First-principles data

crystal, space group, system, functional, remark, highest Γ-point phonon frequency [1/cm]
orthorhombic NbPt₂Cu, No. 47, -, DFT (r2SCAN), without LO-TO splitting, 220
trigonal Sc₂MnNi₂Sn, No. 164, at the lattice parameters of Sc₂MnRu₂Sn, MACE-MPA-0 (machine-learned potential), without LO-TO splitting, 225
trigonal VSiGe, No. 153, -, DFT (r2SCAN), without LO-TO splitting, 362
Ti4WCo3, P4/mmm, -, PET-OMat-S (machine-learned potential), without LO-TO splitting, 315
Ag2InGaS4, I-42m, -, DFT (r2SCAN), without LO-TO splitting, 342
BaTiTa2O8, P-3m1, -, DFT (r2SCAN), without LO-TO splitting, 986
Ca2ZnCd3Ga2Al2, C2, -, DFT (r2SCAN), without LO-TO splitting, 264
orthorhombic SnSi₇, No. 38, uniaxial [001] strain of +0.75%, DFT (r2SCAN), without LO-TO splitting, 494
WC-type ZrS, -, (101̄0) in-plane biaxial strain of +1%, DFT (PBEsol), without LO-TO splitting, 324
trigonal GaAl₃As₂P₂, No. 156, -, PET-MAD-S 1.6 (machine-learned potential), without LO-TO splitting, 445
rhombohedral LiLaSn₂O₆, No. 146, -, DFT (PBEsol), without LO-TO splitting, 713
tetragonal NaK₂I₃, No. 139, -, DFT (r2SCAN), without LO-TO splitting, 121
monoclinic K₂ThCu₂S₄, No. 12, at p = 6 GPa, N12, without LO-TO splitting, 337
trigonal HfZr₂S₂Se₄, No. 156, at p = 6 GPa, r²SCAN+D3(BJ), without LO-TO splitting, 346
rhombohedral GaAlP₂, No. 166, (0001) in-plane biaxial strain of +3%, DFT (PBEsol), without LO-TO splitting, 448
orthorhombic NbWB, No. 63, -, DFT (PBEsol), without LO-TO splitting, 617
D019 Ti₃Sn, -, -, hybrid DFT (HSE06), without LO-TO splitting, 284
tetragonal Cs₂SF₄Cl₂, No. 87, at the lattice parameters of Cs₂SeF₄Cl₂, DFT (r2SCAN), without LO-TO splitting, 484
tetragonal Pd₂PtAl, No. 123, -, PET-OMat-S (machine-learned potential), without LO-TO splitting, 318
RbScO2, P63/mmc, -, PET-OMAD-S (machine-learned potential), without LO-TO splitting, 594
Lu2ZrO5, C2/c, -, DFT (r2SCAN), without LO-TO splitting, 707
rhombohedral V₂WB₆, No. 166, -, DFT (PBEsol), without LO-TO splitting, 929
orthorhombic BaCu₂P₄, No. 70, at the lattice parameters of BaAu₂P₄, DFT (PBEsol), without LO-TO splitting, 420
rhombohedral KNaBa₂Br₆, No. 146, (0001) in-plane biaxial strain of -0.75%, DFT (PBEsol), without LO-TO splitting, 137
chalcopyrite CdSiP₂, -, (001) in-plane biaxial strain of -1%, DFT (PBEsol), without LO-TO splitting, 481
rhombohedral Pb₃Ta₂O₈, No. 166, -, DFT (r2SCAN), without LO-TO splitting, 889
SrPdCu4, P-6m2, -, DFT (PBEsol), without LO-TO splitting, 249
Ruddlesden–Popper Cs₃Cd₂Cl₇, -, -, r²SCAN+D3(BJ), without LO-TO splitting, 240
Mn2CoGe, F-43m, -1% biaxial strain in the (001) plane, hybrid DFT (HSE06), "doubtful: the run may have ended in a false, metastable or unconverged electronic or spin state; without LO-TO splitting", 273
MgNiCuZn, F-43m, at 7.5 GPa, hybrid DFT (HSE06), without LO-TO splitting, 326
HfZrRu2Sb2, P-4m2, "+2.4% uniaxial strain along [110], other dimensions held", DFT (r2SCAN), without LO-TO splitting, 197
hexagonal Mn₃N, No. 182, -, DFT (PBEsol), not the ground state; without LO-TO splitting, 636